First-principles data

With r2SCAN molecular dynamics, we obtain for one impact of a neutral 25 eV Ar atom on Si(111), with one H on each top Si atom, after 5.2 exchanges per nm² of H for Br (incident along the normal, on a line that passes 0.73 Å from Br 2.2 Å above the top and 0.72 Å from Si at the top, slab at 0 K) (remark: one trajectory, not a mean) a greatest depth of the Ar (below the host's highest atom, negative above it) of -3.29 Å, a closest approach of the projectile to any Br atom of 1.64 Å, a greatest recoil energy of any of the slab's Si atoms of 4.23 eV, a greatest recoil energy of any of the slab's H atoms of 0.04 eV and a greatest recoil energy of any of the slab's Br atoms of 11.49 eV.